Simulation summary

formula & space group & theory & result \\
\hline
Mg-Co-Ir-Sn compound MgCoIrSn & F-43m & DFT-r2SCAN & elastic stiffness coefficient c$_{12}$ 119.7 GPa; elastic stiffness coefficient c$_{44}$ 96.11 GPa; maximum spin magnetic moment on a single atom 1.373 Bohr magnetons; Poisson's ratio (Hill) 0.311; speed of sound (longitudinal, polycrystalline) 4.541 km s⁻¹; v$_t$ (polycrystal) 2.379 km s⁻¹ \\
barium iron cobalt phosphide (BaFeCoP$_2$) & I-4m2 & PBEsol+DMFT & computed E$_{gap}$ 0.00 eV \\